Within MACE-MPA-0 (machine-learned potential), SrCuAgSnSSe3 in P1, No. 1 (remark: without LO-TO splitting) is found to have a highest-frequency Γ mode without LO–TO splitting of 307 1/cm. ZnGaAsO in Pca21, No. 29 was studied in DFT (r2SCAN) (remark: without LO-TO splitting), where its highest-frequency Γ mode without LO–TO splitting equals 486 1/cm. Ca2HgCuP2 in P-6m2, No. 187 was studied in PET-MAD-S 1.6 (machine-learned potential) (remark: without LO-TO splitting), where its highest-frequency Γ mode without LO–TO splitting equals 283 1/cm. CaCl2 in R-3m, No. 166 was studied in r2SCAN+D3(BJ) (remark: without LO-TO splitting), where its highest-frequency Γ mode without LO–TO splitting equals 236 1/cm. Within SevenNet-l3i5 (machine-learned potential), SnGe4Se4Te in R3m, No. 160 (remark: without LO-TO splitting) is found to have a highest-frequency Γ mode without LO–TO splitting of 197 1/cm. Within PET-MAD-S 1.6 (machine-learned potential), InB4PSb4 in I-4, No. 82 (remark: without LO-TO splitting) is found to have a highest-frequency Γ mode without LO–TO splitting of 620 1/cm. La2AuAl7 in P-4m2, No. 115 was studied in MACE-MPA-0 (machine-learned potential) (remark: without LO-TO splitting), where its highest-frequency Γ mode without LO–TO splitting equals 371 1/cm. cyclohexaselenium (Se) (at 4 GPa) was studied in r2SCAN+D3(BJ) (remark: without LO-TO splitting), where its highest-frequency Γ mode without LO–TO splitting equals 235 1/cm. As measured, Se (trigonal, P3121) at ambient pressure has a highest zone-centre phonon of 237 cm⁻¹ (A1 Raman). Within PET-MAD-S 1.6+D3(BJ) (machine-learned potential), Cd2Hg3STe4 in R3m, No. 160 (remark: without LO-TO splitting) is found to have a highest-frequency Γ mode without LO–TO splitting of 263 1/cm. Sc2SiGeS6 in R3, No. 146 was studied in HSE06+D3(BJ) (remark: without LO-TO splitting), where its highest-frequency Γ mode without LO–TO splitting equals 533 1/cm. Within DFT (r2SCAN), TiV4W in F-43m, No. 216 (-1% biaxial strain in the (001) plane) (remark: without LO-TO splitting) is found to have a highest-frequency Γ mode without LO–TO splitting of 392 1/cm. Within DFT (PBEsol), MgCu4Tl in F-43m, No. 216 (remark: without LO-TO splitting) is found to have a highest-frequency Γ mode without LO–TO splitting of 298 1/cm.